Crystal & Symmetry & Theory & ⟨d$_{NN}$⟩ (N site, 5-fold coordination) [angstrom] \\
\hline
InAlNSb & No. 11 & GGA-PBEsol & 2.080 \\